Simulation summary

| Compound | Space group | Theory | Density [g/cm3] | E_hull (compound itself excluded from the hull) [meV/atom] | Cohesive energy (E_coh) [eV per atom] |
|---|---|---|---|---|---|
| CaMnGe | Amm2 | r²SCAN | 4.40 | 58 | 3.63 |
| trigonal Y3Cu7S8 | P3m1 | GGA-PBE | 4.88 | 34 | 4.38 |